Calculated properties

nickel germanide [R-3m, No. 166] / PW91 / density of states within about 0.2 eV of the Fermi energy 0.655 states/eV per atom / ⟨v<sub>F</sub>⟩ 4.375 10⁵ m/s
magnesium tantalate(0 0 1) slab [P4<sub>2</sub>/mnm, No. 136], 18.4-Å-thick slab / SCAN (remark: doubtful: it includes the strain energy of another functional's geometry) / surface formation energy 2.30 J/m²